formula, symmetry, case, method, remark, result
Ir(111) surface reaction Cp → cyclo[CCHCHCHCH] + H (all species adsorbed), -, -, r²SCAN+rVV10//rev-vdW-DF2, not checked against measurements, reaction energy (each species adsorbed separately) 0.56 eV
F_O defect in a-In-Zn-O (In/Zn = 1/2), -, "n-type limit (EF at the CBM), ½F2 and ½O2 reservoirs, O site with pre-defect bonds Zn–O 1.92, 1.99, 2.08 Å and In–O 2.10 Å", r²SCAN, a learned potential made the glass; not checked against measurements; one site in one model; in a larger cell the conduction band may take its electrons, formation energy (charge -1) 1.05 eV
Al(dmap)(CH3)2 adsorbed on Cu(111), -, dmap: 1-dimethylamino-2-propoxide, rev-vdW-DF2, -, C-N bond length within the adsorbate 1.48 Å
H-terminated Si(001)-2×1 (except at the reaction site), -, "reaction B(CH3)3(g) → B(CH3)2* + CH3* (dissociative adsorption) at the two atoms of one dimer (bare Si and bare Si), A_cell = 2.36 nm²", r²SCAN+rVV10, -, length of the new B-Si bond in the product 2.03 Å; length of the new C-Si bond in the product 1.89 Å
borophosphosilicate glass (BPSG) with 3 B and 2 P atoms per 14 Si atoms (Si28B6P4O75 cell), -, "reaction B-O + H2 → B-H + H-O of one molecule with one B-O bond, for one 1.35 Å B–O bond chosen for a low-energy transition state, attacked B bonded to 3 O, leaving O bonded to 1 B and 1 Si with a bond angle of 134°", PBE0-D3(BJ) on r²SCAN+rVV10 geometries, the glass is a bond-switching model, "calculated gap of the cell at Γ (before the molecule comes) 7.73 eV; calculated gap of the cell at Γ (with the molecule beside it, before it reacts) 7.77 eV"
wurtzite GaN, "P63mc, No. 186", "defect pair of a Ga vacancy and a N vacancy, net magnetization 1 μB (q = +1), 0 μB (q = 0)", r²SCAN, this method missed its lab check, transition level above valence band (+1/0) 0.75 eV; transition level below conduction band (+1/0) 1.61 eV
"diamond(111), with one H on each top C atom", -, "reaction C-H* + Hf(NMe2)4 → C-Hf(NMe2)3* + HNMe2 (ligand exchange on a hydrogen-ended surface), 0.88 nm² cell", ωB97M-V//r²SCAN+rVV10, not checked against measurements; crowded by its periodic images, adsorption energy before reaction (negative if bound) -0.92 eV
amorphous InGaZnO4 (cooled at 3 K/ps), -, "In atom (bonded to 6 O; to 5 O without the defect; 2.69 Å from the defect) at interstitial H (charge +1; as a hydroxyl; nearest metals Zn at 2.4 Å, In at 2.7 Å, Zn at 2.9 Å, Ga at 3.0 Å and Zn at 3.0 Å)", r²SCAN, "such values missed their lab check, which had only other elements; a learned potential made the glass; includes a lasting rearrangement of the glass", quadrupole coupling C_Q of ¹¹⁵In 200 MHz; field-gradient asymmetry η 0.50